DFT results

| crystal | case | functional | remark | result |
|---|---|---|---|---|
| amorphous Ru50Ti50 with one Ti atom replaced by Na | mean across local environments, one per site | RPBE on r2SCAN geometries | not checked against measurements; a learned potential made the glass; some hops don't start from their lowest state; only 1 site gave a value; sites were chosen for an easy hop of the host's atom | binding energy to a neighbouring Ti vacancy (positive if they attract) 0.06 eV |
| amorphous Ti47N33O20 with one Ti atom replaced by Hf | mean across local environments, one per site | PBEsol on r2SCAN geometries | not checked against measurements; a learned potential made the glass; sites were chosen for an easy hop of the host's atom | binding energy to a neighbouring Ti vacancy (positive if they attract) 0.25 eV; barrier to hop into a neighbouring Ti vacancy 1.02 eV; activation energy of the vacancy hop relative to Ti's own (barrier difference less binding) -0.28 eV |